## CoSi2 in Fm-3m, off-center Hf on Co's site
RPBE + defect scattering theory results
remark: not checked against measurements; may not be converged with the cell's size
residual resistivity per atomic percent in the dilute limit: 19.7 μΩ cm per at.%

## hexagonal Ru in P6₃/mmc, #194, substitutional calcium impurity (CaRu)
PBEsol + defect scattering theory results
direction-averaged residual resistivity per atomic percent in the dilute limit: 7.46 μΩ cm per at.%

## orthorhombic nickel silicide NiSi in Pnma, #62, sulfur at an interstitial site (Sᵢ)
PBEsol + defect scattering theory results
remark: not checked against measurements; a host atom left its site as it relaxed
direction-averaged residual resistivity per atomic percent in the dilute limit: 35.6 μΩ cm per at.%

## cubic NiAl intermetallic in Pm3̄m, #221, magnesium dopant on an aluminum site (MgAl)
RPBE + defect scattering theory results
remark: not checked against measurements
residual resistivity per atomic percent in the dilute limit: 0.776 μΩ cm per at.%